formula	symmetry	case	theory	remark	θD from the mean sound velocity [K]
Ba₃GeAlSn₂	Imm2	-	HSE	-	210.0
lanthanum indium gallium oxide La₄InGa₃O₁₂	P1̄	-	r²SCAN	-	475.3
Sr₄SeTe₃	Cmmm	in the Ca₄SeTe₃ lattice	GGA-PBEsol	-	249.5
intermetallic NbRuMo₄	Cmmm	-	r²SCAN	-	431.9
intermetallic TaNb₂Cr₄Mo	Pmmm	-	r²SCAN	-	393.7
cesium rubidium gadolinium telluride CsRb₃Gd₄Te₈	R3̄m	-	HSE12	-	172.7
In8P3Sb5	Cm	Cm order with 54% unlike pairs	PET-OMat-S (machine-learned potential)	-	216.5
Hf2Al	I4/mmm	-	r²SCAN	-	274.4
intermetallic Rh₅NiAl₆	Cmmm	-	GGA-PBEsol	-	453.0
AuAg	R-3m	-	EAM (force field)	-	197.5
intermetallic TiMn₂Ga	Fm3̄m	in the TiRu₂Ga lattice	r²SCAN	doubtful	408.0
HfSeBr₂	R3m	-	GGA-PBEsol	doubtful: it relaxed to a cell whose proportions differ from the given one's by over 8%	129.7
CsKLiSb	P21/m	-	AM05	-	146.7
calcium copper oxide CaCu₂O₃	Cmmm	-	GGA-PBEsol	-	454.6
ZnTa2O6	P42/mnm	-	GGA-PBEsol	-	468.7
PtSeTe	C2/m	-	r²SCAN+rVV10	-	209.5